When the reaction Mo(CH2CHCHCH2)(CH2CHCCH2)* → Mo(CH2CHCHCH2)* + CH2CHCCH2* on Mo(110) is calculated with rev-vdW-DF2 (remark: this method puts whole depositions too far uphill), the reaction energy (each species adsorbed separately) is -0.36 eV.

We ran r2SCAN+rVV10 on the reaction Ru(EtCp)2 → C14H17Ru* + H* (by C-H scission; Ru(EtCp)2 = bis(ethylcyclopentadienyl)ruthenium) at a full inhibitor layer of trimethylamine (bound by NMe3 → C3H8N* + ½ H2; 3.2 per nm²) on bare (0001) face of ruthenium (1.57 nm² cell) (remark: not checked against measurements) and found that its reaction energy (from the separated reactants to the adsorbed products) is -0.32 eV.